Calculated properties

- wurtzite GaN [P63mc], Mg on Ga's site next to Mg on Ga's site, in its lowest form at each charge: hybrid DFT (HSE06) (remark: not checked against measurements) relaxation volume (charge -1, Fermi level at the valence band top) 6.8 Å³, relaxation volume (charge -1, Fermi level at the conduction band bottom) 0.7 Å³, slope of the formation energy with tensile biaxial strain in the (001) plane (charge -1, Fermi level at the valence band top) -159 meV/%, slope of the formation energy with tensile strain under uniaxial stress along [100] (charge -1, Fermi level at the valence band top, minimum over orientations) -58 meV/%, slope of the formation energy with tensile strain under uniaxial stress along [100] (charge -1, Fermi level at the valence band top, maximum over orientations) -52 meV/%
- hexagonal WC [No. 187], N_{i}, most stable site: N substituting for C with the C atom pushed out, N with 1 C neighbours, C atoms relaxed off their lattice sites: DFT (r2SCAN) (remark: rough, from a coarse k-mesh) relaxation volume 11.1 Å³
- C [Fd-3m], Al on C's site next to Si on C's site, in its lowest form at each charge: DFT (r2SCAN) (remark: the pair may not be bound) relaxation volume (charge -1, Fermi level at the valence band top) 19.7 Å³, relaxation volume (charge -1, Fermi level at the conduction band bottom) 18.9 Å³, slope of the formation energy with tensile biaxial strain in the (001) plane (charge -1, Fermi level at the valence band top) -992 meV/%, slope of the formation energy with tensile strain under uniaxial stress along [110] (charge -1, Fermi level at the valence band top, minimum over orientations) -521 meV/%, slope of the formation energy with tensile strain under uniaxial stress along [110] (charge -1, Fermi level at the valence band top, maximum over orientations) -458 meV/%
- β-Ga2O3 [No. 12], Mg_{Ga}-Fe_{Ga}, ground-state structure at each charge state q: hybrid DFT (HSE06) (remark: not checked against measurements) relaxation volume (charge +1, Fermi level at the valence band top) -1.0 Å³, relaxation volume (charge +1, Fermi level at the conduction band bottom) 6.5 Å³
- A-type La2O3, Pd_{i}, lowest-energy structure on the migration pathway: DFT (PBEsol) (remark: a rival form or path lies close; not checked against measurements) relaxation volume (charge +2, Fermi level at the valence band top) 20.6 Å³, relaxation volume (charge +2, Fermi level at the conduction band bottom) 21.3 Å³
- GaP, Mo_{i}, lowest-energy structure on the migration pathway: DFT (PBEsol) (remark: not checked against measurements) relaxation volume (charge 0) 4.8 Å³
- cubic Y2O3, O_{i}-Si_{Y}, ground-state structure at each charge state q: DD-r2SCAN (remark: the pair may not be bound; not checked against measurements) relaxation volume (charge -3, Fermi level at the valence band top) 9.7 Å³, relaxation volume (charge -3, Fermi level at the conduction band bottom) -4.3 Å³, slope of the formation energy with tensile biaxial strain in the (001) plane (charge -3, Fermi level at the valence band top, minimum over orientations) -166 meV/%, slope of the formation energy with tensile biaxial strain in the (001) plane (charge -3, Fermi level at the valence band top, maximum over orientations) -54 meV/%, slope of the formation energy with tensile strain under uniaxial stress along [110] (charge -3, Fermi level at the valence band top, minimum over orientations) -120 meV/%, slope of the formation energy with tensile strain under uniaxial stress along [110] (charge -3, Fermi level at the valence band top, maximum over orientations) 35 meV/%
- cubic BN [No. 216], V_{B}-Ca_{B}, lowest-energy structure on the migration pathway: DFT (r2SCAN) (remark: not checked against measurements) relaxation volume (charge -4, Fermi level at the valence band top) 20.5 Å³, relaxation volume (charge -4, Fermi level at the conduction band bottom) 18.3 Å³